* film of cubic ErNiSb(110) on orthorhombic BaCu2S2(100): r2SCAN+rVV10 with HSE06 band edges (remark: 4f levels left out) valence band lineup (ErNiSb measured from BaCu2S2) 0.861 eV, conduction band lineup (ErNiSb measured from BaCu2S2) -0.774 eV
* hexagonal La(0001)/cubic BAs(111)A contact, coincidence cell 3: r2SCAN+rVV10 with HSE06 band edges (remark: this method failed a lab check: a barrier's change between two metals on one substrate) barrier height ΦBn 0.977 eV, barrier height ΦBp 0.778 eV